DFT results

compound  symmetry  system  functional  remark  result
yttrium orthoniobate  P2₁/c  +1.2% [001] uniaxial strain  GGA-PBE  -  strain energy 0.868 meV atom⁻¹; uniaxial normal stress (compression negative) 1.793 GPa
Rb2Te  P63/mmc  at 6 GPa  LDA  -  atomic volume 31.0 Å^3/atom
Sr₃Fe₂O₅  Immm  (001) in-plane biaxial strain of +0.5%  HSEsol  doubtful  magnetic moment 0.80 μB/atom
CaZrO3  P3m1  +1% biaxial strain in the (0001) plane  GGA-PBE  -  strain energy 2.372 meV atom⁻¹; average in-plane stress (σ_xx + σ_yy)/2 (tensile > 0) 2.885 GPa
Tm2CoB4  Ibam  -  GGA-PBE  -  atomic volume 14.3 Å^3/atom
AlBAs2  Amm2  -  LDA  -  D(E) averaged from about 0.4 eV below to about 0.4 eV above E_F 0.115 states/eV per atom
CsAlSeTe  Fmmm  -  PBE0@PBE  -  calculated lowest direct band-gap energy E_dir 3.704 eV
HgZn₃S₄  P3m1  (101̄0) in-plane biaxial strain of +2%  PBE0@PBE  -  calculated lowest direct band-gap energy E_dir 2.446 eV